Crystal; Case; Theory; Remark; Result
Ru(0001) (clean surface); "reaction Ru(PhEt)(Et-chd) → Ru(PhEt)* + Et-chd* (Ru(PhEt)(Et-chd) = (1-ethyl-1,4-cyclohexadiene)(ethylbenzene)ruthenium) at a full inhibitor layer of acetic acid (bound by AcOH → C2H3O2* + ½ H2; 7.6 per nm²), less one molecule per cell,, at a gas pressure of 10 Pa, in a 1.57 nm² simulation cell"; transition-state theory on rev-vdW-DF2//r2SCAN+rVV10; "not checked against measurements; a surface atom is drawn up, over an unknown barrier; from a constrained structure, not a true saddle; its electronic state is in doubt; the final products' energy is unknown; with estimated vibrations"; "log10 of the net turnover frequency in s⁻¹ at 150 °C, neglecting competing reactions -87.1; log10 of the net turnover frequency in s⁻¹ at 250 °C, neglecting competing reactions -70.5; log10 of the net turnover frequency in s⁻¹ at 350 °C, neglecting competing reactions -59.2"
W(110) (clean surface); "reaction Hf(NMe2)4 → C8H23HfN4* + H* (by C-H scission; Hf(NMe2)4 = tetrakis(dimethylamido)hafnium) at a full inhibitor layer of hexanethiol (bound by HexSH → C6H13S* + ½ H2; 6.1 per nm²), less one molecule per cell,, at a gas pressure of 10 Pa, in a 1.48 nm² simulation cell"; transition-state theory on rev-vdW-DF2//r2SCAN+rVV10; "not checked against measurements; from a constrained structure, not a true saddle; the final products' energy is unknown; the inhibitors move aside, over an unknown barrier; the reference layer relaxed to a lower form; with estimated vibrations"; "log10 of the net turnover frequency in s⁻¹ at 150 °C, neglecting competing reactions -72.3; log10 of the net turnover frequency in s⁻¹ at 250 °C, neglecting competing reactions -59.8; log10 of the net turnover frequency in s⁻¹ at 350 °C, neglecting competing reactions -51.3"
Cu(111) (clean surface); "reaction [C5HF6O2]* + Ru(tmm)(CO)3 → [C5HF6O2]Ru(tmm)(CO)2* + CO (Ru(tmm)(CO)3 = tricarbonyl(trimethylenemethane)ruthenium) at a full inhibitor layer of hexafluoroacetylacetone (enol) (bound by Hhfac → C5HO2F6* + ½ H2; 2.7 per nm²), at a gas pressure of 10 Pa, in a 1.48 nm² simulation cell"; transition-state theory on optB88-vdW//r2SCAN+rVV10; "not checked against measurements; an unconfirmed saddle; the separated products may be too high; with estimated vibrations"; "log10 of the net turnover frequency in s⁻¹ at 150 °C, neglecting competing reactions -21.5; log10 of the net turnover frequency in s⁻¹ at 250 °C, neglecting competing reactions -17.5; log10 of the net turnover frequency in s⁻¹ at 350 °C, neglecting competing reactions -14.8"
hydrogen-terminated silicon (110) surface with one H atom on each topmost Si; reaction Si-H* + SiCl4 → Si-SiCl3* + HCl, at a gas pressure of 10 Pa, in a 1.25 nm² simulation cell; transition-state theory on ωB97M-V//r2SCAN+rVV10; "r2SCAN+rVV10 missed its lab check on sticking probabilities; with estimated vibrations"; "log10 of the net turnover frequency in s⁻¹ at 150 °C, neglecting competing reactions -32.9; log10 of the net turnover frequency in s⁻¹ at 250 °C, neglecting competing reactions -26.5; log10 of the net turnover frequency in s⁻¹ at 350 °C, neglecting competing reactions -22.2; log10 of the net turnover frequency in s⁻¹ at 450 °C, neglecting competing reactions -19.1"
amorphous SiO₂ with 4.1 OH/nm²; "reaction O-H* + RuO4 → O-RuO3(OH)* at a full inhibitor layer of 2,2,6,6-tetramethyl-3,5-heptanedione (enol) (bound by Hthd + OH* → C11H19O2* + H2O; 1.4 per nm²), at a gas pressure of 10 Pa, in a 1.45 nm² simulation cell"; transition-state theory on HSE06-D3(BJ)//r2SCAN+rVV10; "not checked against measurements; one patch of a glass that a learned potential made; the product can fall back, so it assumes a further step that takes 1 s; the reference layer relaxed to a lower form; the slab has a lower form; with estimated vibrations"; "log10 of the net turnover frequency in s⁻¹ at 150 °C, neglecting competing reactions -22.1; log10 of the net turnover frequency in s⁻¹ at 250 °C, neglecting competing reactions -20.2; log10 of the net turnover frequency in s⁻¹ at 350 °C, neglecting competing reactions -18.9"
TiN(100) (clean surface); "reaction Mo(NtBu)2(NMe2)2 → Mo(NtBu)2(NMe2)* + NMe2* (Mo(NtBu)2(NMe2)2 = bis(tert-butylimido)bis(dimethylamido)molybdenum) at a full inhibitor layer of trimethoxy(propyl)silane (bound by Si(nPr)(OMe)3 → SiC5H13O2* + CH3O*; 1.7 per nm²), less one molecule per cell,, at a gas pressure of 10 Pa, in a 1.78 nm² simulation cell"; transition-state theory on r2SCAN+rVV10; "not checked against measurements; from a constrained structure, not a true saddle; with estimated vibrations"; "log10 of the net turnover frequency in s⁻¹ at 150 °C, neglecting competing reactions -10.3; log10 of the net turnover frequency in s⁻¹ at 250 °C, neglecting competing reactions -9.7; log10 of the net turnover frequency in s⁻¹ at 350 °C, neglecting competing reactions -9.3"
hydroxylated monoclinic ZrO2(-111), with 4.5 bridging OH per nm², carrying the product of O-H* + Ru(EtCp)2 → O-Ru(EtCp)* + EtCpH; reaction Ru(EtCp)* + H2 → RuH* + EtCpH, at a gas pressure of 10 Pa, in a 1.33 nm² simulation cell; transition-state theory on optB88-vdW//r2SCAN+rVV10; "not checked against measurements; a lower path may exist; the precursor's own reaction is doubtful; the product can fall back, so it assumes a further step that takes 1 s"; "log10 of the net turnover frequency in s⁻¹ at 150 °C, neglecting competing reactions -11.7; log10 of the net turnover frequency in s⁻¹ at 250 °C, neglecting competing reactions -11.3; log10 of the net turnover frequency in s⁻¹ at 350 °C, neglecting competing reactions -11.2; log10 of the net turnover frequency in s⁻¹ at 450 °C, neglecting competing reactions -10.4"
amorphous Si₃N₄ film surface with NH₂ and NH site densities of 4.3 and 4.3 nm⁻², respectively; "reaction Mo(CO)6 → Mo(CO)5* + CO at a full inhibitor layer of trichloro(propyl)silane (bound by Si(nPr)Cl3 + H* → SiC3H7Cl2* + HCl; 2.6 per nm²), at a gas pressure of 10 Pa, in a 1.16 nm² simulation cell"; transition-state theory on HSE06-D3(BJ)//r2SCAN+rVV10; "not checked against measurements; its edge-sharing tetrahedra may be unusually reactive; one patch of a glass that a learned potential made; the slab has a lower form; with estimated vibrations"; "log10 of the net turnover frequency in s⁻¹ at 150 °C, neglecting competing reactions -22.9; log10 of the net turnover frequency in s⁻¹ at 250 °C, neglecting competing reactions -18.6; log10 of the net turnover frequency in s⁻¹ at 350 °C, neglecting competing reactions -15.6"
Mo(110) (clean surface); "reaction MoO2Cl2 → MoO2Cl* + Cl* at a full inhibitor layer of (diethylamino)trimethylsilane (bound by SiMe3(NEt2) → C4H10N* + SiC3H9*; 1.3 per nm²), less one molecule per cell,, at a gas pressure of 10 Pa, in a 1.54 nm² simulation cell"; transition-state theory on optB88-vdW//r2SCAN+rVV10; "not checked against measurements; an upper limit; with estimated vibrations"; "log10 of the net turnover frequency in s⁻¹ at 250 °C, neglecting competing reactions 4.2; log10 of the net turnover frequency in s⁻¹ at 400 °C, neglecting competing reactions 4.2; log10 of the net turnover frequency in s⁻¹ at 550 °C, neglecting competing reactions 4.1"
amorphous MoO3 with 4.1 OH per nm² (a model of molybdenum's native oxide); "reaction O-H* + HfCl4 → O-HfCl3* + HCl at a full inhibitor layer of 3-hexyne (bound by hexyne + H* → C6H11*; 2.7 per nm²), 1.46 nm² cell, gas at 10 Pa"; transition-state theory on rev-vdW-DF2//r2SCAN+rVV10; "not checked against measurements; from a constrained structure, not a true saddle; one patch of a glass that a learned potential made; the products lie above the transition state; with estimated vibrations"; "log10 of the net turnover frequency in s⁻¹ at 150 °C, neglecting competing reactions -4.1; log10 of the net turnover frequency in s⁻¹ at 250 °C, neglecting competing reactions -2.8; log10 of the net turnover frequency in s⁻¹ at 350 °C, neglecting competing reactions -2.0"
amorphous Al2O3 with 7.2 OH per nm²; "reaction [C5H7O2]* + MoCp2H2 → H* + [C5H7O2]MoH(C5H5)2 (MoCp2H2 = bis(cyclopentadienyl)dihydridomolybdenum) at a full inhibitor layer of acetylacetone (enol) (bound by Hacac + OH* → C5H7O2* + H2O; 3.6 per nm²), 1.11 nm² cell, gas at 10 Pa"; transition-state theory on rev-vdW-DF2//r2SCAN+rVV10; "not checked against measurements; from a constrained structure, not a true saddle; one patch of a glass that a learned potential made; the final products' energy is unknown; the slab has a lower form; with estimated vibrations"; "log10 of the net turnover frequency in s⁻¹ at 150 °C, neglecting competing reactions -98.8; log10 of the net turnover frequency in s⁻¹ at 250 °C, neglecting competing reactions -80.1; log10 of the net turnover frequency in s⁻¹ at 350 °C, neglecting competing reactions -67.3"
amorphous HfO₂ with 6.7 OH/nm²; "reaction O-[C5H13O2Si]* + Hf(NEtMe)4 → O-Hf(NEtMe)3* + [C5H13O2Si]NEtMe* (Hf(NEtMe)4 = tetrakis(ethylmethylamido)hafnium) at a full inhibitor layer of trimethoxy(propyl)silane (bound by Si(nPr)(OMe)3 + H* → SiC5H13O2* + CH4O; 2.5 per nm²), less one molecule per cell,, at a gas pressure of 10 Pa, in a 1.19 nm² simulation cell"; transition-state theory on optB88-vdW//r2SCAN+rVV10; "not checked against measurements; a by-product's leaving isn't counted; an unconfirmed saddle; crowded by its periodic images; one patch of a glass that a learned potential made; other bonds change too; the product can fall back, so it assumes a further step that takes 1 s; with estimated vibrations"; "log10 of the net turnover frequency in s⁻¹ at 150 °C, neglecting competing reactions -13.5; log10 of the net turnover frequency in s⁻¹ at 250 °C, neglecting competing reactions -14.5; log10 of the net turnover frequency in s⁻¹ at 350 °C, neglecting competing reactions -15.4"
amorphous Ta2O5 with 4.7 OH per nm²; reaction SiMe3(NMe2) → SiMe3* + NMe2* (SiMe3(NMe2) = (dimethylamino)trimethylsilane), 1.27 nm² cell, gas at 10 Pa; transition-state theory on optB88-vdW//r2SCAN+rVV10; "r2SCAN+rVV10 missed its lab check on sticking probabilities; one patch of a glass that a learned potential made; the product can fall back, so it assumes a further step that takes 1 s; the slab has a lower form; with estimated vibrations"; "log10 of the net turnover frequency in s⁻¹ at 150 °C, neglecting competing reactions 1.7; log10 of the net turnover frequency in s⁻¹ at 250 °C, neglecting competing reactions -1.3; log10 of the net turnover frequency in s⁻¹ at 350 °C, neglecting competing reactions -3.4; log10 of the net turnover frequency in s⁻¹ at 450 °C, neglecting competing reactions -4.9"
Cu2O(100) with 5.6 bridging OH per nm² (a model of copper's native oxide); reaction OH* + BuPO3H2 → O2P(OH)Bu* + H2O (BuPO3H2 = butylphosphonic acid), 1.43 nm² cell, gas at 10 Pa; transition-state theory on optB88-vdW//r2SCAN+rVV10; r2SCAN+rVV10 missed its lab check on sticking probabilities; "log10 of the net turnover frequency in s⁻¹ at 150 °C, neglecting competing reactions 4.3; log10 of the net turnover frequency in s⁻¹ at 250 °C, neglecting competing reactions 4.3; log10 of the net turnover frequency in s⁻¹ at 350 °C, neglecting competing reactions 4.2; log10 of the net turnover frequency in s⁻¹ at 450 °C, neglecting competing reactions 3.9"